PBE0-D3(BJ)/SMD//B3LYP-D4 predicts that the aqueous cleavage of the Si-O bond of Si(OH)2-O in the ring Si(OH)2O(SiH2O)4 (a cluster model of SiO2) by water (3 additional explicit water molecules, pure water, associative mechanism) (remark: this method missed its lab check) has a largest free energy barrier at 25 °C measured from the reactants or any preceding minimum of 77.6 kJ mol⁻¹ and a log10 of the reaction rate per bond in 1/s from the Eyring equation for pure water at 25 °C of -0.8.